Simulation summary

In2Al5As4Sb3 (space group Cm), neutral As-on-Al antisite (site 4 of 5), 42-atom cell, from the pure elements by r2SCAN -> E$_{form}$ 2.10 eV
rhombohedral Sc$_{4}$Cu$_{2}$ZnAl (space group No. 166), (11$\bar{2}$0)-oriented surface, 11.6 Å slab by PBEsol -> mean density of states in a window of roughly ±0.2 eV centred on E$_{F}$ 0.946 states/eV per atom
rhombohedral MgZnIn$_{4}$O$_{8}$ (space group No. 160), V$_\text{O}^{0}$ (next to 3 In and 1 Zn), relative to the pure elements, supercell of 28 atoms by LDA (remark: doubtful: it includes the strain energy of another functional's geometry) -> E$_{form}$ 4.35 eV
trigonal In$_{7}$GaSe$_{5}$S$_{3}$ (space group No. 156) by LDA -> calculated widest DOS gap near the Fermi level E$_{F}$ 0.218 eV, calculated energy gap between occupied and unoccupied states 0.218 eV
tetragonal Sc$_{4}$Zn (space group No. 139) by r2SCAN -> enthalpy of formation -0.14 eV atom⁻¹
cubic VIr$_{7}$ (space group No. 225), O$_\text{i}^{0}$, Ir-rich environment, 32 atoms per supercell by HSE06 (remark: doubtful: it includes the strain energy of another functional's geometry) -> E$_{form}$ 0.54 eV
triclinic Ca$_{2}$MnN$_{3}$ (space group No. 2), (001)-oriented surface, 17.3 Å slab by r2SCAN -> net spin moment 0.17 μB per atom
monoclinic Fe$_{2}$PdMn$_{6}$ (space group No. 12) by r2SCAN (remark: not the ground state; doubtful) -> net spin moment 0.37 μB per atom
tetragonal Nb$_{6}$WRh (space group No. 139) by r2SCAN -> calculated band gap 0.00 eV
orthorhombic Mo$_{2}$CoB$_{2}$ (space group No. 71) by r2SCAN -> mean density of states in a window of roughly ±0.2 eV centred on E$_{F}$ 0.519 states/eV per atom
Y2TiPd9 (space group P4/mmm), neutral Pd vacancy (site 4 of 4), 24-atom cell by LDA -> mean density of states in a window of roughly ±0.4 eV centred on E$_{F}$ 0.413 states/eV per atom
monoclinic NaLa$_{2}$TlSe$_{3}$S (space group No. 6) by PBEsol -> enthalpy of formation -1.58 eV atom⁻¹
hexagonal KYO$_{2}$ (space group No. 194), (11$\bar{2}$0)-oriented surface, 5.1 Å slab by HSE06 -> calculated band gap 2.73 eV
monoclinic PtPdIn (space group No. 12) by HSE06 -> calculated band gap 0.00 eV
orthorhombic TaNb$_{2}$Ru$_{5}$ (space group No. 55), (100)-oriented surface, 13.5 Å slab by HISS -> WF 4.12 eV
tetragonal ZrIn$_{2}$Ga (space group No. 123), V$_\text{In}^{0}$, supercell size: 32 atoms by r2SCAN+SOC -> mean density of states in a window of roughly ±0.4 eV centred on E$_{F}$ 0.446 states/eV per atom
tetragonal CoNbGe$_{2}$ (space group No. 129), (100)-oriented surface, 12.9 Å slab by PBEsol -> surface energy 2.05 J/m^2
monoclinic InAl$_{2}$B$_{2}$As$_{5}$ (space group No. 8), (010)-oriented surface, 7.5 Å slab by HSE06 -> surface energy 0.63 J/m^2
ilmenite-type ZnSnO3 (space group R-3), (11-20) surface, 5.3 Å film by LDA -> E$_{vac}$ − E$_{CBM}$ 5.76 eV
ZrTa2Al4 (space group I4/mmm), neutral Al-on-Zr antisite, 28-atom cell, from the pure elements by HSE06 (remark: doubtful: it includes the strain energy of another functional's geometry) -> E$_{form}$ 3.19 eV
rhombohedral AgCu$_{6}$ (space group No. 148), (11$\bar{2}$0)-oriented surface, 10.2 Å slab by PBEsol -> surface energy 1.72 J/m^2
NbTi3O8 (space group Immm), neutral Ti vacancy (site 2 of 2), 36-atom cell, from the pure elements by r2SCAN -> E$_{form}$ 7.08 eV
tetragonal YNbAsO (space group No. 129), (100)-oriented surface, 7.9 Å slab by HISS (remark: doubtful) -> E$_{vac}$ − E$_{CBM}$ 3.79 eV
Er2RuAu3Sn2 (space group P-4m2) by r2SCAN -> enthalpy of formation -0.53 eV atom⁻¹
tetragonal USn$_{3}$ (space group No. 123), V$_\text{Sn}^{0}$ (site 1 of 2), supercell size: 32 atoms by PBEsol -> mean density of states in a window of roughly ±0.4 eV centred on E$_{F}$ 1.735 states/eV per atom, total spin moment per cell 0.000 Bohr magnetons, maximum local spin moment 1.846 Bohr magnetons
rhombohedral Na$_{2}$ZrTeO$_{6}$ (space group No. 148), (11$\bar{2}$0)-oriented surface, 11.1 Å slab by HSE06 (remark: doubtful: two programs disagree under PBEsol) -> smallest interatomic separation 1.824 Å
cubic Rb$_{6}$TeSF$_{2}$ (space group No. 225) by r2SCAN -> enthalpy of formation -1.87 eV atom⁻¹
tetragonal La$_{2}$Cr$_{2}$CSi$_{2}$ (space group No. 139), (100)-oriented surface, 6.0 Å slab by r2SCAN (remark: doubtful) -> mean distance to the closest neighbouring atom 2.301 Å, film thickness (nucleus to nucleus) 4.331 Å, smallest interatomic separation 1.911 Å
rhombohedral Ti$_{7}$Co$_{6}$ (space group No. 166) by PBEsol -> C$_{33}$ 274.5 GPa, C$_{44}$ 39.50 GPa, VRH Poisson's ratio 0.336, speed of sound (longitudinal, polycrystalline) 6.351 km/s, S-wave velocity of the polycrystalline material 3.155 km/s, θ$_{D}$ from the mean sound velocity 449.4 K
tetragonal Ta$_{2}$Mo$_{3}$ (space group No. 123), (110)-oriented surface, 4.5 Å slab by PBEsol -> WF 4.60 eV
hexagonal Ti$_{2}$Ta (space group No. 191), (10$\bar{1}$1)-oriented surface, 11.3 Å slab by r2SCAN (remark: doubtful: the cells may differ in a second way, such as a distortion that only some of them made, so their differences needn't come from the stated change) -> surface energy 2.33 J/m^2
monoclinic Ca$_{2}$BiF (space group No. 14), (001)-oriented surface, 10.3 Å slab by HISS (remark: doubtful: it includes the strain energy of another functional's geometry) -> surface energy 0.34 J/m^2